PBEsol ΔSCF on r2SCAN+rVV10 geometries predicts that a surface Mo atom (bonded to H and 10 Mo; level with the adsorbate-free surface's top heavy atom; one of 2 alike) beside the adsorbed product of the step AlHMe2 → AlMe2* + H* on adsorbate-free Mo (110) facet (surface coverage 0.89 nm⁻²) (remark: its lab check passed, but had no case like this; the product may have lower forms) has an E_B(Mo 3d5/2) (E_F = 0, calibrated to one experimental line) of 227.71 eV and a binding energy offset of the molybdenum 3d5/2 photoemission peak from the substrate's own peak of -0.19 eV.